Computed values

crystal  space group  case  method  DOS within ~0.2 eV of E$_F$ [states/eV per atom]  spin polarization P close to the Fermi level [%]  largest local magnetic moment (spin contribution) [μ_B]
Ta$_2$WMn  Fm-3m  (110)-oriented surface, 11.1 Å thick film  DFT-HSE06  0.490  -30.85  3.823